{"formula": "adsorbate-free CoSi2(111) cut to expose an intact Si-Co-Si sandwich layer", "case": "surface Co atom (bonded to H and 7 Si; 0.5 Å below the adsorbate-free surface's top heavy atom) beside reacted HI (split into I (on Co and Si) and H (on Co)), at a coverage of 0.91/nm²", "xc": "RPBE ΔSCF on r2SCAN+rVV10 geometries", "remark": "its lab check passed, but had no case like this; other products may be lower", "core-level Co 2p3/2 binding-energy shift (relative to the substrate's own line) [eV]": -0.05}
{"formula": "clean Co(0001)", "case": "surface Co atom (bonded to 9 Co, and to C and O of the adsorbate; 0.1 Å above the adsorbate-free surface's top heavy atom) beside intact adsorbed MeCHO, at a coverage of 1.19/nm²", "xc": "RPBE ΔSCF on r2SCAN+rVV10 geometries", "remark": "about the mean of a spin-split line", "core-level Co 2p3/2 binding-energy shift (relative to the substrate's own line) [eV]": 0.00}